DFT results

Q: What does PBEsol on HSE06 geometries give for silicon incorporated on the zirconium sublattice adjacent to carbon incorporated on the oxygen sublattice in m-ZrO₂ (charge +3, spin 1/2, on the O site with 3 Zr at a mean 2.09 Å, about C1 symmetry, nucleus: Zr with 6 O at 2.02 to 2.26 Å and 1 C at 2.73 Å, 2.73 Å from the atom with the most spin) (remark: the isotropic part lacks core polarization)?
A: The anisotropic component (A∥ − A_iso)/2 of the ⁹¹Zr hyperfine tensor is -5.95 MHz.